Simulation summary

| compound | space group | method | result |
|---|---|---|---|
| CdMnSeTe | P3m1 | r2SCAN | largest local spin magnetic moment μ_spin 4.481 Bohr magnetons |
| La2ScTiO6 | P4/mmm | RPBE | calculated E_g 0.00 eV |